First-principles data

With r2SCAN meta-GGA, we obtain for BiSc₂RuO₈ (Cmmm) an average volume per atom of 12.2 Å^3/atom.
Calculations on Tl₂MgF₄ (I4/mmm) with r2SCAN meta-GGA yield a per-atom electron population of the occupied Tl(6s) states of 1.8, a VBM-referenced center of mass of the occupied Tl 6s partial DOS of -2.25 eV, a per-atom electron population of the occupied Tl(6p) states of 0.5, a VBM-referenced center of mass of the occupied Tl 6p partial DOS of -3.12 eV, a per-atom electron population of the occupied F(2p) states of 5.7 and a VBM-referenced center of mass of the occupied F 2p partial DOS of -2.71 eV.